| Compound | Symmetry | System | Theory | Result |
|---|---|---|---|---|
| ζ′-Au5Sn | - | substitutional Ca on the Sn site (Ca_{Sn}), 1/4 substitution | r²SCAN | DOS within ~0.4 eV of EF 0.274 states/eV per atom |
| hexagonal Fe2MnNi | P-6m2 | neutral Mn monovacancy (V_{Mn}), 36 atoms/cell | r²SCAN | DOS within ~0.4 eV of EF 0.957 states/eV per atom; spin polarisation in the vicinity of the Fermi level -66.23 %; maximum atom-resolved spin moment 3.611 Bohr magnetons |
| cubic Co7Cr | Fm-3m | substitutional Mo on the Cr site (Mo_{Cr}), 1/4 substitution | MS0 | DOS within ~0.4 eV of EF 0.569 states/eV per atom; spin polarisation in the vicinity of the Fermi level 38.47 %; net spin magnetisation per cell 51.86 Bohr magnetons; maximum atom-resolved spin moment 2.379 Bohr magnetons |
| Pd9AgSn2 | P4/mmm | - | r2SCAN+SOC | DOS within ~0.4 eV of EF 0.714 states/eV per atom |